Calculated properties

- monoclinic ordered Hf0.5Ti0.5SSe (P2/m): rev-vdW-DF2 density of states within about 0.2 eV of the Fermi level 0.134 states/eV per atom, shear modulus (Hill average) 26.27 GPa, Young's modulus (Hill average) 63.75 GPa, Poisson's ratio (Hill average) 0.213
- orthorhombic Ti2WSn (Cmcm): OFR2 density of states within about 0.2 eV of the Fermi level 0.380 states/eV per atom
- cubic Ni3Pb (Pm-3m): PBEsol density of states within about 0.2 eV of the Fermi level 0.712 states/eV per atom, mean Fermi velocity 1.366 10⁵ m/s
- trigonal In3Cu2Co2Sb3 (P3m1): SCAN density of states within about 0.2 eV of the Fermi level 0.458 states/eV per atom
- tetragonal Ti4CuNi (P4/mmm), external pressure of 4 GPa: r2SCAN density of states within about 0.2 eV of the Fermi level 0.603 states/eV per atom
- monoclinic Y2Cr2Si3 (C2/m): PBEsol density of states within about 0.2 eV of the Fermi level 0.717 states/eV per atom
- tetragonal MgInSnSb (P4mm): TM density of states within about 0.2 eV of the Fermi level 0.395 states/eV per atom, mean Fermi velocity 9.613 10⁵ m/s
- tetragonal La2CuIrAs2O2 (P-4m2), under biaxial strain of -4.5% in the (001) plane: PBEsol density of states within about 0.2 eV of the Fermi level 0.526 states/eV per atom, energy relative to the unstrained cell 29.76 meV/atom, mean in-plane stress, positive in tension -5.506 GPa